Simulation summary

When the gas-phase oxidative addition Mo(CH2CHCH2)Cp(CO) + CH3CH2I → Mo(CH2CHCH2)(C2H5)CpI(CO) is calculated with PW6B95-D3(BJ)//ωB97X-D3(BJ) (remark: the same calculation in ωB97M-V missed its lab check on transition metals' reaction enthalpies), the reaction enthalpy at 298 K is -107.9 kJ/mol.

When the polar dissociation of an isolated BF(OH)2 molecule to B(OH)2⁺ and F⁻ by electron impact is calculated with PBE0-D3(BJ)//ωB97X-D3(BJ) (remark: not checked against measurements), the thermochemical threshold energy at 0 K is 10.67 eV.

We ran r2SCAN on HSE06 geometries on Ge on Al's site next to a vacancy of O in α-Al2O3 in R-3c (charge -2, spin 1/2, about C1 symmetry, nucleus: Al with 5 O at 1.87 to 2.05 Å, 2.34 Å from the atom with the most spin) (remark: the isotropic part lacks core polarization) and found that its isotropic ²⁷Al hyperfine coupling a is 30.6 MHz and its axial ²⁷Al hyperfine coupling b (A∥ = a + 2b) is 3.99 MHz.

When CHCHCHCC adsorbed on Al-terminated θ-CuAl2(001) is calculated with rev-vdW-DF2, the net Bader charge on the adsorbate is -3.71 e, the work function change on adsorption (one adsorbate per 1.46 nm²) is -0.15 eV and the highest harmonic wavenumber of the adsorbate is 3029 cm-1.